Computed values

| Compound | Space group | Case | Functional | Remark | Result |
|---|---|---|---|---|---|
| adsorbate-free Rh(111) | - | B atom (bonded to 3 H, and to 3 Rh of the surface) of intact adsorbed BH3, θ = 1.01 nm⁻² | r2SCAN+rVV10 | - | bond length d(B-H) 1.33 Å; d(B–Rh_surf) 2.09 Å; height along the surface normal, measured from the adsorbate-free slab's topmost heavy atom 1.4 Å |
| clean CoSi2(111) surface with Si–Co–Si trilayer termination | - | B atom (in B2H5; bonded to 3 H and B, and to Si and Co of the surface) of reacted B2H6 (split into B2H5 (on Co and Si) and H (on Co)), θ = 0.91 nm⁻² | r2SCAN+rVV10 | other products may be lower | bond length d(B-H) 1.32 Å; bond distance R(B–B) 1.74 Å; d(B–Si_surf) 1.98 Å; d(B–Co_surf) 2.08 Å; height along the surface normal, measured from the adsorbate-free slab's topmost heavy atom 1.5 Å |
| diamond-cubic Ge | Fd-3m | B on Ge's site next to interstitial H, at the measured lattice, charge 0, C3v symmetry | HSE | - | B–H bond length at the defect (64-site supercell, single k-point) 1.294 Å |
| gaseous borane (BH3) | - | B atom (bonded to 3 H), isolated gas-phase molecule | r2SCAN+rVV10 | - | bond length d(B-H) 1.19 Å |
| wurtzite aluminum nitride | P6_3mc | boron-hydrogen pair (B_Al–H_i), Cs geometry, charge q = -1 | RPBE at r2SCAN's lattice | - | bond length r(B–H) in the defect centre 1.228 Å |